Simulation summary

Task: estimate the HISS result for Cr₄AgZnTe₄Se₄ (space group Imm2).
Answer: calculated energy band gap 0.00 eV

Task: estimate the HSE03 result for a (001)-oriented SrSeO₄ surface (space group I4₁/a) (film thickness 12.1 Å).
Answer: calculated energy band gap 5.48 eV

Q: What does DFT (PBEsol) give for Pd₆Au₅Ag (space group P2/m)?
A: The calculated energy band gap is 0.00 eV.

Task: estimate the vdW-DF3-opt1 result for VSe2H (space group R3m).
Answer: calculated energy band gap 0.83 eV